When LaGaGe (space group P3m1) is calculated with r²SCAN, the net magnetic moment μ is 0.00 Bohr magnetons per atom.
We ran r²SCAN on GdNiO₂ (space group P2₁/m) (remark: the magnetic order is undecided) and found that its net magnetic moment μ is 1.50 Bohr magnetons per atom.